First-principles data

BaCu₂GaSn (space group P4/nmm) / r²SCAN / computed band gap: 0.00 eV
PaOBrCl (space group R3m) / r2SCAN+rVV10 / 6d-projected electron count per Pa site in the occupied bands: 1.6 / barycentre of the filled part of the Pa 6d band referenced to the Fermi energy: -5.82 eV / 5f-projected electron count per Pa site in the occupied bands: 1.7 / barycentre of the filled part of the Pa 5f band referenced to the Fermi energy: -2.61 eV / 2p-projected electron count per O site in the occupied bands: 4.5 / barycentre of the filled part of the O 2p band referenced to the Fermi energy: -5.93 eV
Zr₃Sb₅ (space group P-4n2) / r²SCAN / electronic DOS at the Fermi energy: 0.39 per eV per atom
Y₃Mg₃PdPt₂ (space group P-62m) / r²SCAN / 4d-projected electron count per Y site in the occupied bands: 2.2 / barycentre of the filled part of the Y 4d band referenced to the Fermi energy: -2.38 eV / 4d-projected electron count per Pd site in the occupied bands: 9.6 / barycentre of the filled part of the Pd 4d band referenced to the Fermi energy: -3.47 eV / 5d-projected electron count per Pt site in the occupied bands: 9.1 / barycentre of the filled part of the Pt 5d band referenced to the Fermi energy: -3.54 eV
C₇H₄FO₅PZn₂ (space group P2₁/c) / r2SCAN+rVV10 shifted to the HSE06 gap / n (λ = 589 nm, E at 16° to c): 1.57 / index of refraction at 27° to the a-axis for a wavelength of 589 nm: 1.86 / refractive index nb at 589 nm: 1.91
UScPt₆ (space group P4/mmm) / r²SCAN / bulk resistivity times mean free path along the axis where the product is largest: 29.7 ×10⁻¹⁶ Ω m²
C₄H₃Cl₂NS (space group P2₁/c) / r2SCAN+rVV10 / computed band gap: 3.31 eV
Rb2Sn2O3 (space group R-3m) / HSE06 / computed band gap: 1.74 eV
ScPd₂Ga₂Sn (space group P-3m1) / r²SCAN / shear modulus G: 11.7 GPa / modulus of elasticity: 33.8 GPa / Poisson ratio: 0.44 / density ρ: 8.17 g/cc / bulk modulus B: 93.6 GPa / universal anisotropy factor AU: 30
Ba₄SiAs₄ (space group P4₂/nmc) / r2SCAN+rVV10 / Vzz at the As nucleus: 19.3 ×10²¹ V/m² / EFG asymmetry parameter η at the As site: 0.32 / magnitude of the As quadrupole coupling constant: 145 MHz / highest-frequency As NQR line: 73.9 MHz
Cs6GaSb3 (space group P21/m) / r2SCAN+rVV10 / shear modulus G: 9.1 GPa / modulus of elasticity: 22.8 GPa / Poisson ratio: 0.25 / density ρ: 4.73 g/cc / bulk modulus B: 14.9 GPa / universal anisotropy factor AU: 0.22
CsGd(SO₄)₂ (space group P-3), 155Gd Mössbauer effect / r²SCAN / Gd isomer shift relative to the SmPd₃ source: 0.57 mm/s / gadolinium nuclear quadrupole coupling e²Qq: -1.86 mm/s / Vzz at the Gd nucleus: -4.23 ×10²¹ V/m² / EFG asymmetry parameter η at the Gd site: 0.00
K₃CmAs₂S₈ (space group C2/c) / r2SCAN+rVV10 / average volume per atom: 27.0 A^3/atom
CdAsO₂F (space group P2₁/m) / r2SCAN shifted to the HSE06 gap / photon energy at which the direct absorption coefficient reaches 1 μm⁻¹: 3.70 eV / computed absorption onset relative to the band gap: 0.26 eV / photon energy at which the direct absorption coefficient reaches 10 μm⁻¹: 5.68 eV / α_direct at λ = 589 nm: 0.00 per μm / maximum theoretical PV efficiency for a 0.5-micrometer-thick absorber (direct absorption only): 0.6 %
DyFe₆Ga₆ (space group Immm) / r²SCAN / bulk resistivity times mean free path along the axis where the product is largest: 28.3 ×10⁻¹⁶ Ω m² / spin polarization of the current: 66 %
RbPTeSe₃ (space group C2/m) / r2SCAN+rVV10 / dNN(P–Se): 2.14 angstrom / dNN(Te–Se): 2.78 angstrom / dNN(Rb–Se): 3.47 angstrom